r2SCAN gives Hf3Co8Ga [R3m] an avg. Bader charge (Hf) of 1.49 e, an avg. Bader charge (Co) of -0.55 e and an avg. Bader charge (Ga) of -0.03 e.
r2SCAN gives Cs3Sr2F7 [I4/mmm] an electron eff. mass (ab plane) of 0.47 m0 and a c-axis electron effective mass of 0.63 m0.
r²SCAN shifted to the HSE06 gap gives Cm(CN2)F [Cmcm] a n(0) of 2.09, a high-frequency relative permittivity of 4.36, an index of refraction at 589 nm of 2.14, a Δn (long-wavelength limit) of 0.427, an optical anisotropy Δn (589 nm) of 0.474 and an Abbe no. of 29.
r²SCAN+rVV10 predicts that Na3CuBr4 [I-42m] has a hull distance of 127 meV per atom, an E_coh per atom of 2.99 eV atom⁻¹ and a crystal density of 3.07 g/cm³.